{"compound": "delta′-NbN", "system": "Va_Nb×, 36 atoms per supercell", "method": "RPBE", "electronic DOS in a window of about ±0.4 eV centered on the Fermi energy [states/eV per atom]": 0.270}
{"compound": "Sb2 Th1(1 0 0) slab", "space_group": "P4/nmm, no. 129", "system": "8.7 Å thick layer", "method": "r2SCAN+rVV10", "electronic DOS in a window of about ±0.2 eV centered on the Fermi energy [states/eV per atom]": 0.611}
{"compound": "Ti2Ta2NbVC6", "space_group": "Amm2", "method": "PBEsol", "calculated E_gap [eV]": 0.00}
{"compound": "beta-Si3N4", "space_group": "P63/m, no. 176", "system": "C_N (site 1 of 2), 1 in every 16 substituted", "method": "HSE06@PBE", "calculated largest gap near EF [eV]": 3.217, "calculated energy separation between the highest filled and lowest empty states [eV]": 1.894, "total spin moment per cell [μB]": 1, "largest atomic spin magnetic moment [μB]": 0.224, "lab value": "undoped Si3N4 (amorphous): band gap = 5.0 eV (298 K)"}